Ca2HfO4 [Pbam] by DFT (r2SCAN) -> bulk modulus B 136 GPa
double perovskite Sr₂AlTaO₆ [Fm3̄m, #225] by r2SCAN+rVV10 -> bulk modulus B 193 GPa
Hf₇ZrO₁₆ [P1, #1] by r2SCAN+rVV10 -> bulk modulus B 227 GPa
Li₄Sn₃S₈ [R3̄m, #166] by DFT (r2SCAN) -> bulk modulus B 46 GPa